Computed values

| Crystal | Space group | Case | Method | Result |
|---|---|---|---|---|
| BiMg₂InN₄ | Pmn2₁ | (010) face | r²SCAN | IP 5.2 eV |
| CdInSbTe | R3m | (11-20) face | r²SCAN | surface energy per unit area 0.3 J m⁻² |